## trigonal ordered Mg0.125Cd0.375Zn0.5O [P3m1, No. 156], +2% (0001) biaxial strain
DFT-PBEsol results
hole effective mass m_h* harmonically averaged over directions: 0.288 m_e
ΔE vs. the undeformed cell: 4.657 meV atom⁻¹
mean in-plane normal stress in the tension-positive convention: 2.841 GPa

## orthorhombic BiSbTe3 [Pmc21, No. 26], +1.6% (001) biaxial strain
PBE+D3(BJ) results
hole effective mass m_h* harmonically averaged over directions: 0.186 m_e
ΔE vs. the undeformed cell: 3.085 meV atom⁻¹
mean in-plane normal stress in the tension-positive convention: 0.958 GPa
observed: BiSbTe3 (R-3m): hole mass 0.14 m_e (single crystal, cyclotron mass, field normal to sample surface, p-type metallic sample, Shubnikov-de Haas oscillations)

## matlockite-type PbFI
WC results
remark: doubtful: it relaxed to a cell whose proportions differ from the given one's by over 8%
hole effective mass m_h* harmonically averaged over directions: 0.831 m_e

## trigonal ordered W0.5Mo0.5S0.5Te1.5 [P3m1, No. 156], uniaxial strain ∥ [11-20]: +2%
mBJ results
hole effective mass m_h* harmonically averaged over directions: 0.974 m_e

## Ag3ClBr2 [P-6m2]
DFT-PBE results
remark: doubtful
hole effective mass m_h* harmonically averaged over directions: 0.943 m_e

## tetragonal BAlN2 [P-4m2, No. 115]
DFT (LDA) results
remark: doubtful
hole effective mass m_h* harmonically averaged over directions: 0.721 m_e

## tetragonal lanthanum niobate [P-4m2, No. 115]
mBJ results
hole effective mass m_h* harmonically averaged over directions: 6.589 m_e

## tetragonal WTiO5 [I4mm, No. 107]
DFT (LDA) results
remark: doubtful
hole effective mass m_h* harmonically averaged over directions: 1.438 m_e

## YInN2 [P-3m1], at 2 GPa
DFT-PBEsol results
hole effective mass m_h* harmonically averaged over directions: 0.432 m_e

## SnGeSi2O8 [Imm2], -1% biaxial strain in the (010) plane
DFT (LDA) results
hole effective mass m_h* harmonically averaged over directions: 1.309 m_e

## monoclinic Hf3Si3N8 [C2, No. 5]
GLLB-SC results
remark: doubtful
hole effective mass m_h* harmonically averaged over directions: 2.469 m_e

## orthorhombic ordered Ge0.25Si0.75O2 [Immm, No. 71]
AM05 results
hole effective mass m_h* harmonically averaged over directions: 1.293 m_e

## Sc2Se2Te, sheet
revPBE results
hole effective mass m_h* harmonically averaged over directions: 0.173 m_e

## trigonal ordered Mg0.25Zn0.75O [P3m1, No. 156], +0.8% (0001) biaxial strain
WC results
hole effective mass m_h* harmonically averaged over directions: 0.616 m_e

## ZrHfSeS3O2, nanosheet, in-plane ε_xx = ε_yy = -1%
GLLB-SC results
hole effective mass m_h* harmonically averaged over directions: 0.420 m_e

## rhombohedral AlB3N4 [R3m, No. 160]
GFN1-xTB (tight binding) results
remark: doubtful
hole effective mass m_h* harmonically averaged over directions: 2.231 m_e